Calculated properties

crystal, space group, case, theory, work function [eV]
ZrTiN2(100) surface, "Pmmn, No. 59", 7.7-Å-thick slab, revPBE, 2.70